OH-terminated amorphous SiO2 (4.1 OH nm⁻²), C atom (in a molecule with no bond to the surface; bonded to 3 H and C) of intact adsorbed MeCHO, coverage 0.69 per nm² by PBEsol ΔSCF on r2SCAN+rVV10 geometries (remark: not checked against measurements; one small patch, and a learned potential made the glass; the surface is metastable, as it has a lower form; at best metastable, as a reacted form is lower) -> core-level C 1s binding-energy shift (relative to C bonded to 3 H and C in gaseous MeCHO) -0.22 eV